Computed values

| compound | system | functional | remark | result |
|---|---|---|---|---|
| clean (111) facet of Cu | reaction Ru(tmm)(CO)3 → Ru(tmm)(CO)2* + CO* (Ru(tmm)(CO)3 = tricarbonyl(trimethylenemethane)ruthenium) at a full inhibitor layer of p-toluidine (bound by toluidine → C7H8N* + ½ H2; 4.0 per nm²), less one molecule per cell,, 1.48 nm² supercell, gas pressure 10 Pa | transition-state theory on optB88-vdW//r²SCAN+rVV10 | not checked against measurements; from a constrained structure, not a true saddle; the inhibitors move aside, over an unknown barrier; the product can fall back, so it assumes a further step that takes 1 s; the top may be a constrained point on the way into the layer; with estimated vibrations | log10 of the net rate per site in s⁻¹ at 150 °C, ignoring competing reactions -5.9; log10 of the net rate per site in s⁻¹ at 250 °C, ignoring competing reactions -7.3; log10 of the net rate per site in s⁻¹ at 350 °C, ignoring competing reactions -8.2 |
| hydroxylated m-HfO2(-111) (2.3 terminal OH/nm², 2.3 bridging OH/nm²) | reaction MoCl5 → MoCl4* + Cl*, 1.31 nm² supercell, gas pressure 10 Pa | transition-state theory on ωB97M-V//r²SCAN+rVV10 | r2SCAN+rVV10 missed its lab check on sticking probabilities; a higher saddle may lie on the way; an unconfirmed saddle; from a constrained structure, not a true saddle; includes a rearrangement of the surface; other bonds change too; the saddle covers only part of the step; the saddle may be that of another motion | Arrhenius activation energy at 250 °C, relative to the adsorbed state 0.22 eV; log10(k/s⁻¹) from the adsorbed state at 250 °C 10.5; base-10 logarithm of the per-site forward rate in s⁻¹ at 250 °C, assuming no reverse reaction 4.1 |
| bare TiN(100) surface | reaction MoO2(acac)2 → MoO2(acac)* + acac* (MoO2(acac)2 = bis(acetylacetonato)dioxomolybdenum), 1.78 nm² supercell, gas pressure 10 Pa | transition-state theory on rev-vdW-DF2//r²SCAN+rVV10 | this method missed its lab check on sticking probabilities; a higher saddle may lie on the way; crowded by its periodic images; the adsorbed molecule has a nearly broken bond; the product can fall back, so it assumes a further step that takes 1 s; the saddle may be that of another motion | log10 of the net rate per site in s⁻¹ at 150 °C, ignoring competing reactions -5.6; log10 of the net rate per site in s⁻¹ at 250 °C, ignoring competing reactions -4.4; log10 of the net rate per site in s⁻¹ at 350 °C, ignoring competing reactions -3.6; log10 of the net rate per site in s⁻¹ at 450 °C, ignoring competing reactions -3.1 |
| bare W(110) | reaction MoCl5 → MoCl4* + Cl* at a full inhibitor layer of phenol (bound by phenol → C6H5O* + ½ H2; 2.7 per nm²), less one molecule per cell,, 1.48 nm² cell, gas at 10 Pa | transition-state theory on optB88-vdW//r²SCAN+rVV10 | not checked against measurements; with estimated vibrations | log10(k/s⁻¹) from the adsorbed state at 400 °C 11.9 |
| amorphous SiO2 surface bearing 4.1 OH groups per nm² | reaction O-H* + RuCpEt(CO)2 → O-RuEt(CO)2* + CpH (RuCpEt(CO)2 = dicarbonyl(cyclopentadienyl)(ethyl)ruthenium) at a full inhibitor layer of bis(dimethylamino)dimethylsilane (bound by SiMe2(NMe2)2 + H* → SiC4H12N* + C2H7N; 2.1 per nm²), less one molecule per cell,, 1.45 nm² supercell, gas pressure 10 Pa | transition-state theory on r²SCAN+rVV10 | not checked against measurements; one patch of a glass that a learned potential made; the reference layer relaxed to a lower form; the slab has a lower form; with estimated vibrations | log10 of the net rate per site in s⁻¹ at 150 °C, ignoring competing reactions -17.6; log10 of the net rate per site in s⁻¹ at 250 °C, ignoring competing reactions -14.6; log10 of the net rate per site in s⁻¹ at 350 °C, ignoring competing reactions -12.6 |
| clean (0001) facet of Ru | reaction Ru(tmm)(CO)3 → Ru(tmm)(CO)2* + CO* (Ru(tmm)(CO)3 = tricarbonyl(trimethylenemethane)ruthenium) at a full inhibitor layer of octylphosphonic acid (bound by OctPO3H2 → PC8H18O3* + ½ H2; 5.7 per nm²), less one molecule per cell,, simulation cell cross-section 1.57 nm² | r²SCAN+rVV10 | not checked against measurements; from a constrained structure, not a true saddle; the inhibitors move aside, over an unknown barrier; the reference layer relaxed to a lower form | saddle-point energy relative to the isolated reactants 4.09 eV; transition-state energy relative to the adsorbed state 4.67 eV; TS energy on the inhibited surface relative to that on the uninhibited surface, each at its best site 8.02 eV |
| GaN(0001), with OH on three in four of the top Ga atoms and H2O on the rest | MoF6 adsorbed, 1.05 nm² cell | rev-vdW-DF2//r²SCAN+rVV10 | not checked against measurements; includes a surface proton's move; the polar slab has an unscreened field; the slab has a lower form | energy change on adsorption of the intact molecule (negative if bound) -1.33 eV |
| β-Si3N4(0001) with 6.0 OH and 6.0 NH per nm², carrying the product of O-H* + RuCp2 → O-Ru(C5H5)* + CpH | H2 adsorbed, 1.50 nm² cell | transition-state theory on optB88-vdW//r²SCAN+rVV10 | not checked against measurements; the slab has a lower form | Ea(molecular desorption, 250 °C) in the Arrhenius rate law 0.35 eV; 150 °C rate constant for desorption as the intact molecule, as log10(k/s⁻¹) 11.1; 250 °C rate constant for desorption as the intact molecule, as log10(k/s⁻¹) 11.9; 350 °C rate constant for desorption as the intact molecule, as log10(k/s⁻¹) 12.4; 450 °C rate constant for desorption as the intact molecule, as log10(k/s⁻¹) 12.8 |